Computed values

Task: estimate the r2SCAN result for amorphous indium germanium oxide with In:Ge = 5:1 (remark: a learned potential made the glass; not checked against measurements).
Answer: share of Ge atoms with coordination number 4 70 % and share of Ge atoms with coordination number 5 30 %